First-principles data

near-interfacial V_O defect with one N atom added, a-Al₂O₃ on a-InGaZnO₄ (d_int = 0.6 Å (in a-Al₂O₃, from interface #1)) was studied in HSE06 (remark: one site in one model; a metastable level; the glass itself may hold the carrier; this method missed its lab check), where its (0/-1) charge transition level above the VBM of amorphous InGaZnO₄ equals 1.63 eV.